Crystal	Space group	Case	Functional	Lattice constant a [Å]	Mean distance from the doped site to its 6 nearest neighbours [Å]	Change in volume per atom [%]
Ca3MgN	Pm-3m, No. 221	O atom occupying a N lattice site, 1 of 7 replaced	r²SCAN	4.995	2.538	-0.323